Calculated properties

Compound	Space group	Method	Electronic density of states near the Fermi level (within about 0.4 eV) [states/eV per atom]
Ge5Si2C	Pm	hybrid DFT (HSE06)	0.051